{"compound": "Pb2HgSnSe4", "space_group": "P2/m", "method": "PET-OMAD-S (machine-learned potential)", "shear modulus (Hill average) [GPa]": 16.66, "Young's modulus (Hill average) [GPa]": 45.26, "Poisson's ratio (Hill average)": 0.359, "longitudinal speed of sound in a polycrystal [km/s]": 3.023, "transverse speed of sound in a polycrystal [km/s]": 1.419, "elastic Debye temperature [K]": 159.8}
{"compound": "KYTe2", "space_group": "P-3m1", "method": "r2SCAN meta-GGA", "hole mass (harmonic mean over directions) [m_e]": 0.368}
{"compound": "CaPd2PAs", "space_group": "I4mm, tetragonal", "method": "MACE-MPA-0 (machine-learned potential)", "bulk modulus [GPa]": 92}
{"compound": "AuPdSn intermetallic", "space_group": "Imm2, orthorhombic", "method": "MACE-MPA-0 (machine-learned potential)", "elastic Debye temperature [K]": 155.0}
{"compound": "IrPt2 intermetallic", "space_group": "P-3m1, trigonal", "method": "optB88-vdW", "volume [Å³ per atom]": 15}
{"compound": "Hf2VMo2", "space_group": "R-3m", "system": "+1.2% uniaxial strain along [11-20]", "method": "r2SCAN meta-GGA", "calculated band gap [eV]": 0.0}
{"compound": "hexagonal BaBr2", "space_group": "P-62m, hexagonal", "system": "uniaxially strained by +3% along [1-100]", "method": "DFT (PBEsol)", "energy relative to the unstrained cell [meV/atom]": 2.794, "uniaxial stress, positive in tension [GPa]": 0.911}
{"compound": "β-Al2TiO5", "space_group": "Cmcm, orthorhombic", "system": "uniaxially strained by -1% along [001]", "method": "vdW-DF3-opt2", "energy relative to the unstrained cell [meV/atom]": 0.787, "uniaxial stress, positive in tension [GPa]": -2.394}